calcium metagermanate perovskite (space group Pnma, #62), element: O, temperature: 1200, vacancies: 2 by PET-MAD, by classical dynamics → log10 of the O tracer diffusion coefficient (or its upper bound) at 1200 K with 2% O vacancies, from MD with a universal interatomic potential -6.33 cm²/s, log₁₀ O-ion conductivity (or upper bound) at 1200 K with 2% O vacancies from MD with a universal interatomic potential -0.76 S/cm, O diffusion activation energy E<sub>a</sub> (2% of O sites vacant, MD with a universal MLIP) 0.49 eV